Simulation summary

At the PBEsol level, rhombohedral TlPa3O8 (No. 166) shows a ΔEf of -3.22 eV/atom.
According to HSE06, InGaSbAs (Pca21) has a ΔEf of -0.28 eV/atom.
At the r2SCAN level, La6PaO12 (R-3) shows a crystallographic density Dx of 6.53 g/cm3, a formation energy with respect to competing phases of 27 meV atom⁻¹, an E_coh of 7.04 eV/atom and a DOS(EF) of 0.53 per eV per atom.
According to r2SCAN+rVV10, tetragonal scandium oxyhydroxide (No. 87) has a ΔEf of -2.80 eV/atom. When ScO(OH) (orthorhombic) is measured, the formation enthalpy is -1093.3 kJ/mol, or -2.8328 eV/atom (298 K).